DFT results

monoclinic gallium vanadate (C2/m) by r2SCAN -> surface energy weighted by Wulff facet area fractions 0.52 J/m², percentage of total facet area from the dominant form in the equilibrium morphology 46 %, flatness of the equilibrium crystal shape 1.77, crystal elongation from the Wulff construction 1.3, equilibrium crystal shape (ECS) sphericity Ψ 0.82, energy of formation for a particle 5 nanometres in size -2.252 eV per atom
monoclinic In5O6HCl4 (P2_1/m) by optB86b-vdW -> V/N 18.0 Å3/atom
hexagonal Sr3Sb2O (P-62m) by HSE06 (remark: without spin-orbit coupling) -> theoretical band gap 0.20 eV
LiNbO3-type PbZnO3 (R3c), (11-23) surface by r2SCAN (remark: may be polar) -> surface energy σ 1.22 J/m²